Compound  Case  Method  Remark  Result
a-HfO2 slab with 6.7 surface OH per nm²  tricarbonyl(trimethylenemethane)ruthenium adsorbed on a full inhibitor layer of bis(dimethylamino)dimethylsilane (bound by SiMe2(NMe2)2 + H* → SiC4H12N* + C2H7N; 1.7 per nm²), less one molecule per cell,, supercell area of 1.19 nm²  transition-state theory on HSE06-D3(BJ)//r²SCAN+rVV10  not checked against measurements; one patch of a glass that a learned potential made; with estimated vibrations  Arrhenius activation energy of molecular desorption at 250 °C 1.04 eV; log10 of the first-order rate constant for molecular desorption in s⁻¹ at 150 °C 4.7; log10 of the first-order rate constant for molecular desorption in s⁻¹ at 250 °C 7.1; log10 of the first-order rate constant for molecular desorption in s⁻¹ at 350 °C 8.7
clean W(110)  MoF6 adsorbed on a full inhibitor layer of acetic acid (bound by AcOH → C2H3O2* + ½ H2; 7.4 per nm²), supercell area of 1.48 nm²  transition-state theory on optB88-vdW//r²SCAN+rVV10  not checked against measurements; each molecule is taken to wait as the bound ion; the adsorbed precursor is ionized, so this holds only at about one per cell; with estimated vibrations  Arrhenius activation energy of molecular desorption at 400 °C 1.49 eV; log10 of the first-order rate constant for molecular desorption in s⁻¹ at 250 °C 0.9; log10 of the first-order rate constant for molecular desorption in s⁻¹ at 400 °C 4.1; log10 of the first-order rate constant for molecular desorption in s⁻¹ at 550 °C 6.2
a-SiO2 slab with 4.1 surface OH per nm²  bis(acetylacetonato)dicarbonylruthenium adsorbed on a full inhibitor layer of (dimethylamino)trimethylsilane (bound by SiMe3(NMe2) + H* → SiC3H9* + C2H7N; 2.8 per nm²), less one molecule per cell,, supercell area of 1.45 nm²  transition-state theory on r²SCAN+rVV10  not checked against measurements; crowded by its periodic images; one patch of a glass that a learned potential made; the slab has a lower form; with estimated vibrations  Arrhenius activation energy of molecular desorption at 250 °C 0.62 eV; log10 A (s⁻¹), molecular desorption, 250 °C 18.7; log10 of the first-order rate constant for molecular desorption in s⁻¹ at 150 °C 11.3; log10 of the first-order rate constant for molecular desorption in s⁻¹ at 250 °C 12.7
clean Co(0001)  WF6 adsorbed, supercell area of 0.84 nm²  transition-state theory on r²SCAN+rVV10  -  Arrhenius activation energy of molecular desorption at 250 °C 0.75 eV; log10 A (s⁻¹), molecular desorption, 250 °C 16.9; log10 of the first-order rate constant for molecular desorption in s⁻¹ at 150 °C 8.0; log10 of the first-order rate constant for molecular desorption in s⁻¹ at 250 °C 9.7; log10 of the first-order rate constant for molecular desorption in s⁻¹ at 350 °C 10.9; log10 of the first-order rate constant for molecular desorption in s⁻¹ at 450 °C 11.6
bare (100) face of TiN  bis(ethylcyclopentadienyl)ruthenium adsorbed on a full inhibitor layer of butanal (bound by butanal → C4H7O* + ½ H2; 5.6 per nm²), supercell area of 1.78 nm²  transition-state theory on r²SCAN+rVV10  not checked against measurements; with estimated vibrations  Arrhenius activation energy of molecular desorption at 250 °C 0.72 eV; log10 A (s⁻¹), molecular desorption, 250 °C 18.2; log10 of the first-order rate constant for molecular desorption in s⁻¹ at 150 °C 9.6; log10 of the first-order rate constant for molecular desorption in s⁻¹ at 250 °C 11.3; log10 of the first-order rate constant for molecular desorption in s⁻¹ at 350 °C 12.4
clean Mo(110)  MoO2Br2 adsorbed on a full inhibitor layer of aniline (bound by aniline → C6H6N* + ½ H2; 2.6 per nm²), less one molecule per cell,, supercell area of 1.54 nm²  transition-state theory on rev-vdW-DF2//r²SCAN+rVV10  not checked against measurements; its electronic state is in doubt; with estimated vibrations  Arrhenius activation energy of molecular desorption at 400 °C 4.99 eV; log10 of the first-order rate constant for molecular desorption in s⁻¹ at 250 °C -29.9; log10 of the first-order rate constant for molecular desorption in s⁻¹ at 400 °C -19.2; log10 of the first-order rate constant for molecular desorption in s⁻¹ at 550 °C -12.4
a-Al2O3 slab with 7.2 surface OH per nm²  RuO4 adsorbed, supercell area of 1.11 nm²  transition-state theory on r²SCAN+rVV10  not checked against measurements; includes a surface proton's move; one patch of a glass that a learned potential made; the slab has a lower form  Arrhenius activation energy of molecular desorption at 250 °C 0.83 eV; log10 A (s⁻¹), molecular desorption, 250 °C 15.9; log10 of the first-order rate constant for molecular desorption in s⁻¹ at 150 °C 6.0; log10 of the first-order rate constant for molecular desorption in s⁻¹ at 250 °C 7.9; log10 of the first-order rate constant for molecular desorption in s⁻¹ at 350 °C 9.2; log10 of the first-order rate constant for molecular desorption in s⁻¹ at 450 °C 10.1
a-Ta2O5 slab with 4.7 surface OH per nm²  dimethylbis(methylcyclopentadienyl)hafnium adsorbed, supercell area of 1.27 nm²  transition-state theory on r²SCAN+rVV10  not checked against measurements; one patch of a glass that a learned potential made; the slab has a lower form  Arrhenius activation energy of molecular desorption at 250 °C 1.32 eV; log10 A (s⁻¹), molecular desorption, 250 °C 18.4; log10 of the first-order rate constant for molecular desorption in s⁻¹ at 150 °C 2.6; log10 of the first-order rate constant for molecular desorption in s⁻¹ at 250 °C 5.7; log10 of the first-order rate constant for molecular desorption in s⁻¹ at 350 °C 7.7; log10 of the first-order rate constant for molecular desorption in s⁻¹ at 450 °C 9.1
m-ZrO2(-111) hydroxylated with 4.5 bridging OH nm⁻²  MoO2Cl2 adsorbed on a full inhibitor layer of butanal (bound by butanal + H* → C4H9O*; 3.0 per nm²), less one molecule per cell,, supercell area of 1.33 nm²  transition-state theory on rev-vdW-DF2//r²SCAN+rVV10  not checked against measurements; with estimated vibrations  Arrhenius activation energy of molecular desorption at 400 °C 1.81 eV; log10 of the first-order rate constant for molecular desorption in s⁻¹ at 250 °C 1.2; log10 of the first-order rate constant for molecular desorption in s⁻¹ at 400 °C 5.1; log10 of the first-order rate constant for molecular desorption in s⁻¹ at 550 °C 7.6
bare Ru(0001)  bis(ethylcyclopentadienyl)ruthenium adsorbed on a full inhibitor layer of 1,2,4-triazole (bound by triazole → C2H3N3*; 3.8 per nm²), 1.57 nm² cell  transition-state theory on optB88-vdW//r²SCAN+rVV10  not checked against measurements; with estimated vibrations  Arrhenius activation energy of molecular desorption at 250 °C 0.85 eV; log10 of the first-order rate constant for molecular desorption in s⁻¹ at 150 °C 8.1; log10 of the first-order rate constant for molecular desorption in s⁻¹ at 250 °C 10.1; log10 of the first-order rate constant for molecular desorption in s⁻¹ at 350 °C 11.4
H/Si(100)-(2×1) at one H per dimer atom  HfCl4 adsorbed on a full inhibitor layer of butylphosphonic acid (bound by BuPO3H2 + H* → PC4H10O3* + H2; 5.1 per nm²), less one molecule per cell,, supercell area of 1.18 nm²  transition-state theory on HSE06-D3(BJ)//r²SCAN+rVV10  not checked against measurements; with estimated vibrations  Arrhenius activation energy of molecular desorption at 250 °C 1.04 eV; log10 of the first-order rate constant for molecular desorption in s⁻¹ at 150 °C 5.0; log10 of the first-order rate constant for molecular desorption in s⁻¹ at 250 °C 7.4; log10 of the first-order rate constant for molecular desorption in s⁻¹ at 350 °C 9.0
clean p(2×2)-reconstructed Si0.5Ge0.5(100) surface with asymmetric dimers  SiH2Cl2 adsorbed, supercell area of 1.22 nm²  transition-state theory on HSE06-D3(BJ)//r²SCAN+rVV10  not checked against measurements; a lower, reacted state exists; one random arrangement of the alloy  Arrhenius activation energy of molecular desorption at 250 °C 0.52 eV; log10 of the first-order rate constant for molecular desorption in s⁻¹ at 150 °C 9.5; log10 of the first-order rate constant for molecular desorption in s⁻¹ at 250 °C 10.7; log10 of the first-order rate constant for molecular desorption in s⁻¹ at 350 °C 11.5; log10 of the first-order rate constant for molecular desorption in s⁻¹ at 450 °C 12.0
bare cubic TaN(100), distorted  HfI4 adsorbed, supercell area of 1.54 nm²  transition-state theory on rev-vdW-DF2//r²SCAN+rVV10  not checked against measurements; a structure isn't fully relaxed; its electronic state is in doubt; the ideal slab's distortion is peculiar to this cell  Arrhenius activation energy of molecular desorption at 250 °C 3.92 eV; log10 of the first-order rate constant for molecular desorption in s⁻¹ at 150 °C -27.9; log10 of the first-order rate constant for molecular desorption in s⁻¹ at 250 °C -18.9; log10 of the first-order rate constant for molecular desorption in s⁻¹ at 350 °C -12.9; log10 of the first-order rate constant for molecular desorption in s⁻¹ at 450 °C -8.5
a-WO3 surface (4.1 OH nm⁻²) representing the native oxide of tungsten  bis(cyclopentadienyl)dimethylhafnium adsorbed, supercell area of 1.46 nm²  transition-state theory on optB88-vdW//r²SCAN+rVV10  not checked against measurements; one patch of a glass that a learned potential made  Arrhenius activation energy of molecular desorption at 250 °C 0.99 eV; log10 of the first-order rate constant for molecular desorption in s⁻¹ at 150 °C 6.0; log10 of the first-order rate constant for molecular desorption in s⁻¹ at 250 °C 8.3; log10 of the first-order rate constant for molecular desorption in s⁻¹ at 350 °C 9.8; log10 of the first-order rate constant for molecular desorption in s⁻¹ at 450 °C 10.8
amorphous Si3N4 with 4.3 NH2 and 4.3 NH per nm²  bis(ethylcyclopentadienyl)ruthenium adsorbed on a full inhibitor layer of 1,2,4-triazole (bound by triazole + NH2* → C2H2N3* + NH3; 3.4 per nm²), 1.16 nm² cell  transition-state theory on HSE06-D3(BJ)//r²SCAN+rVV10  not checked against measurements; one patch of a glass that a learned potential made; the slab has a lower form; with estimated vibrations  Arrhenius activation energy of molecular desorption at 250 °C 0.84 eV; log10 of the first-order rate constant for molecular desorption in s⁻¹ at 150 °C 8.3; log10 of the first-order rate constant for molecular desorption in s⁻¹ at 250 °C 10.2; log10 of the first-order rate constant for molecular desorption in s⁻¹ at 350 °C 11.5
bare C54-TiSi2(001)  tricarbonyl(trimethylenemethane)ruthenium adsorbed on a full inhibitor layer of pyridine (bound by pyridine → C5H4N* + H*; 3.8 per nm²), 1.57 nm² cell  transition-state theory on optB88-vdW//r²SCAN+rVV10  not checked against measurements; the slab has a lower form; with estimated vibrations  Arrhenius activation energy of molecular desorption at 250 °C 0.70 eV; log10 of the first-order rate constant for molecular desorption in s⁻¹ at 150 °C 9.2; log10 of the first-order rate constant for molecular desorption in s⁻¹ at 250 °C 10.8; log10 of the first-order rate constant for molecular desorption in s⁻¹ at 350 °C 11.9
a-InGaZnO4 slab with 6.9 surface OH per nm²  bis(ethylcyclopentadienyl)ruthenium adsorbed, supercell area of 1.16 nm²  transition-state theory on r²SCAN+rVV10  not checked against measurements; crowded by its periodic images; one patch of a glass that a learned potential made; the slab has a lower form  Arrhenius activation energy of molecular desorption at 250 °C 1.19 eV; log10 A (s⁻¹), molecular desorption, 250 °C 17.9; log10 of the first-order rate constant for molecular desorption in s⁻¹ at 150 °C 3.7; log10 of the first-order rate constant for molecular desorption in s⁻¹ at 250 °C 6.5; log10 of the first-order rate constant for molecular desorption in s⁻¹ at 350 °C 8.3; log10 of the first-order rate constant for molecular desorption in s⁻¹ at 450 °C 9.6
a-TiO2 slab with 4.1 surface OH per nm²  H2O adsorbed on a full inhibitor layer of trimethoxy(propyl)silane (bound by Si(nPr)(OMe)3 + H* → SiC5H13O2* + CH4O; 2.0 per nm²), supercell area of 1.46 nm²  transition-state theory on optB88-vdW//r²SCAN+rVV10  r2SCAN+rVV10 missed its lab check on layers' densities and losses; one patch of a glass that a learned potential made; the reference surface relaxed to a lower form  Arrhenius activation energy of molecular desorption at 250 °C 0.72 eV; log10 of the first-order rate constant for molecular desorption in s⁻¹ at 150 °C 7.5; log10 of the first-order rate constant for molecular desorption in s⁻¹ at 250 °C 9.2; log10 of the first-order rate constant for molecular desorption in s⁻¹ at 350 °C 10.3; log10 of the first-order rate constant for molecular desorption in s⁻¹ at 450 °C 11.1
bare Cu(111)  bis(ethylcyclopentadienyl)ruthenium adsorbed on a full inhibitor layer of 3-hexyne (bound by hexyne → C6H9* + ½ H2; 2.7 per nm²), less one molecule per cell,, 1.48 nm² cell  transition-state theory on rev-vdW-DF2//r²SCAN+rVV10  not checked against measurements; with estimated vibrations  Arrhenius activation energy of molecular desorption at 250 °C 0.78 eV; log10 of the first-order rate constant for molecular desorption in s⁻¹ at 150 °C 8.9; log10 of the first-order rate constant for molecular desorption in s⁻¹ at 250 °C 10.7; log10 of the first-order rate constant for molecular desorption in s⁻¹ at 350 °C 11.9